Computed values

## dissociation of gaseous NiH into Ni and H atoms
ωB97M-V//ωB97X-D3(BJ) results
remark: not checked against measurements; the double hybrid and the other functionals disagree
0 K bond dissociation energy: 2.97 eV

## an adlayer of NH2 on Pt(111), 1.29 nm² cell
rev-vdW-DF2 results
remark: a forced packing, past saturation; the thin slab's top layer has slid
work function at a coverage of 14.8 per nm²: 2.36 eV
mean net charge per adsorbate from Bader analysis, coverage 14.8 per nm²: -0.31 e

## amorphous HfO2 surface with an OH density of 6.7 nm⁻², reaction O-H* + Hf(MeCp)2Me2 → O-Hf(MeCp)Me2* + MeCpH (Hf(MeCp)2Me2 = dimethylbis(methylcyclopentadienyl)hafnium) at a full inhibitor layer of bis(dimethylamino)dimethylsilane (bound by SiMe2(NMe2)2 + H* → SiC4H12N* + C2H7N; 1.7 per nm²), 1.19 nm² periodic slab model
optB88-vdW//r2SCAN+rVV10 results
remark: not checked against measurements; a surface atom is drawn up, over an unknown barrier; one patch of a glass that a learned potential made
E(adsorbed products) − E(separated reactants): 1.42 eV
energy of the separated products relative to the separated reactants: 0.86 eV

## Cu (Fm-3m), relaxed [100] tensile loading at a fixed hydrostatic pressure of 4 GPa, with the pressurized crystal as the stress and strain reference
r2SCAN results
remark: past the first instability in r2SCAN
strain enthalpy at 40% tensile strain: 507.1 meV atom⁻¹
strain enthalpy at 42.5% tensile strain: 554.9 meV atom⁻¹
strain enthalpy at 45% tensile strain: 602.0 meV atom⁻¹